| crystal | system | theory | remark | Bader charge of Mo at the transition state of migration [e] | total magnetic moment at the transition state of migration [μB] | d$_{NN}$(Mo) at the migration transition state [Å] | host strain energy at the saddle point of the hop [eV] |
|---|---|---|---|---|---|---|---|
| Mo atom dissolved interstitially in amorphous Ta$_3$N$_5$ | charge state 0, averaged over cells | r2SCAN | a learned potential made the glass; a saddle is unconfirmed | 1.29 | 0.0 | 1.98 | 2.88 |